Computed values

Formula, Symmetry, Method, Result
Na₂RhNpSe₄, P2/m, r2SCAN shifted to the HSE06 gap, "refractive index along the a axis at 589 nm 2.09; index of refraction for b-polarized light (589 nm) 2.77; RI (λ = 589 nm, ⊥ ab plane) 3.02"
Ba₂SrCaAu, P4/mmm, r2SCAN, color coordinate L* 81; color coordinate a* 5; CIELAB yellow-blue coordinate b* 7; C* value in CIELAB color space 9
NbRuGa, P-62m, r2SCAN, unscreened plasma energy of the conduction electrons 2.32 eV; minimum unscreened ħω_p over polarizations 2.18 eV; lowest plasmon excitation energy 20.36 eV; total solar absorptance of an opaque surface 43 %; daylight transmission at 10 nm thickness 11 %; spectral width of the indefinite-permittivity range 0.00 eV
Mg6RhIr, Pmm2, r2SCAN, mean Bader atomic volume of magnesium 6.6 Å3; mean Bader atomic volume of rhodium 47.5 Å3; mean Bader atomic volume of iridium 50.6 Å3
Ni₁₂Cu₂Si₇, P6̄, r2SCAN, real part ε1 of the complex permittivity for 633 nm light -2.6; dielectric loss factor ε″ at 633 nm wavelength 18
K₂CuP₃S₉, P2₁/c, r2SCAN+rVV10, energy above the hull (EAH) 0.0 meV/atom; cohesion energy 3.60 eV per atom; ρ 2.35 g/cc
cuspidine-type Sr₄Si₂O₇F₂, -, r2SCAN, hole effective mass mh* at 15° to the [101̄] axis 16 m_0; hole effective mass mh* at 6° to the [101] axis 30 m_0; mh* along b 30 m_0
TbFe₄Al₉Si₆, P4₂/nmc, r2SCAN, intensity reflection coefficient at 450 nm 53 %; intensity reflection coefficient at 550 nm 55 %; intensity reflection coefficient at 633 nm 55 %; intensity reflection coefficient at 650 nm 54 %